{"compound": "tetragonal strontium lead tin oxide Sr2PbSnO", "space_group": "P4/mmm", "method": "PBEsol", "formation energy [eV atom⁻¹]": -1.2}
{"compound": "tetragonal chromium titanium zirconium nitride CrTiZrN3(110) surface", "space_group": "I4mm", "system": "8.7 Å thick film", "method": "HSE12", "magnetization M [μ_B/atom]": 0.5}